DFT results

[DFT-r2SCAN] KZr5S8 (C2/m, no. 12): mass per unit volume = 4.03 g/cm³, energy relative to competing phases = 34 meV atom⁻¹, cohesion energy = 5.61 eV per atom, electronic DOS g(EF) = 0.44 per eV per atom
[r2SCAN+rVV10] alpha-Mg2GeO4: mass per unit volume = 4.08 g/cm³, energy relative to competing phases = 26 meV atom⁻¹, cohesion energy = 5.33 eV per atom; vs measured: density = 4.018 g/cm³ (olivine, 298 K)
[DFT-r2SCAN] Cu6MnTaTe8 (F-43m, no. 216): mass per unit volume = 6.53 g/cm³, energy relative to competing phases = 23 meV atom⁻¹, cohesion energy = 3.54 eV per atom
[r2SCAN+U+rVV10] K3Mo2Br9 (P6_3/m, no. 176): mass per unit volume = 3.90 g/cm³, energy relative to competing phases = -5 meV atom⁻¹
[DFT-r2SCAN] Ag8Cd (I4/mmm, no. 139): mass per unit volume = 10.26 g/cm³, energy relative to competing phases = 1 meV atom⁻¹, cohesion energy = 2.69 eV per atom, electronic DOS g(EF) = 0.29 per eV per atom
[DFT-r2SCAN] Li2SrZn2Ge2 (R-3m, no. 166): mass per unit volume = 4.62 g/cm³, energy relative to competing phases = -15 meV atom⁻¹, cohesion energy = 2.74 eV per atom, electronic DOS g(EF) = 0.20 per eV per atom
[DFT-r2SCAN] Fe2Ge3 (R-3c, no. 167): mass per unit volume = 7.04 g/cm³, energy relative to competing phases = 243 meV atom⁻¹, cohesion energy = 3.99 eV per atom, electronic DOS g(EF) = 0.70 per eV per atom
[r2SCAN+rVV10] PdPtTe3 (R-3m): mass per unit volume = 9.55 g/cm³, energy relative to competing phases = 13 meV atom⁻¹, cohesion energy = 4.01 eV per atom, electronic DOS g(EF) = 0.31 per eV per atom
[DFT-r2SCAN] ZrVO4 (C2/c, no. 15): mass per unit volume = 5.47 g/cm³, energy relative to competing phases = 12 meV atom⁻¹, cohesion energy = 6.80 eV per atom
[DFT-r2SCAN] T2-phase Ta5GeB2: mass per unit volume = 14.65 g/cm³, energy relative to competing phases = -44 meV atom⁻¹, cohesion energy = 7.62 eV per atom, electronic DOS g(EF) = 0.30 per eV per atom
[DFT-r2SCAN] Hf2N (P42/mnm): mass per unit volume = 13.37 g/cm³, energy relative to competing phases = 13 meV atom⁻¹, cohesion energy = 7.19 eV per atom, electronic DOS g(EF) = 0.40 per eV per atom
[r2SCAN+rVV10] Cs2TaCl4F2 (C2/m, no. 12): mass per unit volume = 4.08 g/cm³, energy relative to competing phases = 18 meV atom⁻¹, cohesion energy = 4.37 eV per atom